Task: estimate the WC result for Cu7Nb (Fm-3m, No. 225).
Answer: net magnetization 0.15 μ_B/atom

Task: estimate the DFT (PBEsol) result for AlHg2CuSe4 (Cm, No. 8) (uniaxial [001] strain of +2%, laterally clamped).
Answer: calculated E_gap 0.00 eV

Task: estimate the DFT (PBEsol) result for GaLa3 (P4/mmm, No. 123) (remark: without LO-TO splitting).
Answer: highest Γ-point phonon frequency 131 cm^-1

Task: estimate the DFT (r2SCAN) result for In3Ca7O2 (Cmmm, No. 65) (at a pressure of 1.5 GPa).
Answer: largest O–ligand distance in the first coordination shell 2.447 Å and dilatation ΔV/V -2.764 %

Task: estimate the DFT (PBEsol) result for PbZnCu2Se4 (I-42m, No. 121).
Answer: calculated E_gap 0.00 eV

Q: What does DFT (PBEsol) give for Ru4NiAl5 (C2/m) (+3% uniaxial strain along [010])?
A: The density of states within about 0.2 eV of the Fermi energy is 0.542 states/eV per atom, the E(ε) − E(0) is 10.51 meV atom⁻¹ and the stress along the uniaxial loading direction (positive for tension) is 8.657 GPa.

Q: What does DFT-LDA give for C6H8N8O8 (C2/m) (at 6 GPa)?
A: The mh* (harmonic average over directions) is 0.987 m0.

Q: What does WC give for Mn4TiSc (F-43m, No. 216) (spin arrangement: tetrahedral)?
A: The density of states within about 0.2 eV of the Fermi energy is 1.487 states/eV per atom and the maximum spin magnetic moment on a single atom is 0.005 μB.